DFT results

Task: estimate the CHGNet 0.3.0+D3(BJ) (machine-learned potential) result for 24R-ZnS (R3m) (+1% uniaxial strain along [0001]).
Answer: E(ε) − E(0) 0.607 meV/atom and σ (uniaxial, tension positive) 0.920 GPa

Q: What does rigid-ion Morse (force field) give for ZrTiO4 (zirconium titanium oxide) (Pmn2_1) (+2% biaxial strain in the (001) plane)?
A: The E(ε) − E(0) is 5.631 meV/atom and the half-trace of the in-plane stress tensor (compression negative) is 2.322 GPa.

Q: What does MEAM (force field) give for L12 PdCu3 (Pm-3m) (-1% biaxial strain in the (001) plane)?
A: The E(ε) − E(0) is 1.061 meV/atom and the half-trace of the in-plane stress tensor (compression negative) is -1.442 GPa.

Q: What does MACE-MPA-0 (machine-learned potential) give for GaAl5N3P3 (Cm) (+1% biaxial strain in the (001) plane)?
A: The E(ε) − E(0) is 1.396 meV/atom and the half-trace of the in-plane stress tensor (compression negative) is 1.478 GPa.

Q: What does GGA-PBEsol give for MgScS2I (I-4m2) (+1.5% biaxial strain in the (001) plane, other dimensions held)?
A: The E(ε) − E(0) is 3.511 meV/atom and the half-trace of the in-plane stress tensor (compression negative) is 1.467 GPa.

Task: estimate the GFN1-xTB (tight binding) result for Ga3AlO6 (gallium aluminum oxide) (Cm) (+1.5% biaxial strain in the (001) plane).
Answer: E(ε) − E(0) 3.943 meV/atom and half-trace of the in-plane stress tensor (compression negative) 3.715 GPa

Q: What does RPBE give for a sheet of MoS2 (-1.2% biaxial strain in its plane)?
A: The E(ε) − E(0) is 4.376 meV/atom and the average in-plane stress (tensile positive) is -2.001 N/m.

Q: What does GGA-PBEsol give for Hg2SeTe (P3m1) (+2.4% uniaxial strain along [11-20])?
A: The E(ε) − E(0) is 1.848 meV/atom and the σ (uniaxial, tension positive) is 0.799 GPa.

Task: estimate the r²SCAN result for InGaP2 (P3m1) (+1.2% biaxial strain in the (0001) plane).
Answer: E(ε) − E(0) 3.294 meV/atom and half-trace of the in-plane stress tensor (compression negative) 1.941 GPa

Task: estimate the r2SCAN+rVV10 result for SnSSe (C2/m) (-0.5% uniaxial strain along [010]) (remark: doubtful: it includes the strain energy of another functional's geometry).
Answer: E(ε) − E(0) -0.073 meV/atom

Q: What does PET-OMat-S (machine-learned potential) give for intermetallic Ru3PtRh2 (P3m1) (-1% biaxial strain in the (0001) plane)?
A: The E(ε) − E(0) is 4.508 meV/atom and the half-trace of the in-plane stress tensor (compression negative) is -5.209 GPa.

Q: What does MACE-MPA-0 (machine-learned potential) give for CuZn2GaSe4 (R3m) (+2% biaxial strain in the (0001) plane)?
A: The E(ε) − E(0) is 5.700 meV/atom and the half-trace of the in-plane stress tensor (compression negative) is 1.861 GPa.

Q: What does GGA-PBE give for Mg3P2 (magnesium phosphide) (P-3m1) (+1% biaxial strain in the (0001) plane, other dimensions held) (remark: doubtful: the cell isn't fully relaxed)?
A: The E(ε) − E(0) is 1.933 meV/atom and the half-trace of the in-plane stress tensor (compression negative) is 1.300 GPa.

Task: estimate the GFN1-xTB (tight binding) result for ScGaAl2P4 (scandium gallium aluminum phosphide) (P4/mmm) (+3% biaxial strain in the (001) plane, other dimensions held).
Answer: E(ε) − E(0) 18.82 meV/atom and half-trace of the in-plane stress tensor (compression negative) 5.397 GPa

Q: What does GGA-PBE give for Mn4ZnO8 (C2/m) (+1.6% biaxial strain in the (001) plane) (remark: doubtful)?
A: The E(ε) − E(0) is 4.762 meV/atom.

Q: What does GGA-PBEsol give for BaPbSn2O6 (barium lead tin oxide) (P4/mmm) (-0.5% uniaxial strain along [100])?
A: The E(ε) − E(0) is 0.301 meV/atom and the σ (uniaxial, tension positive) is -1.208 GPa.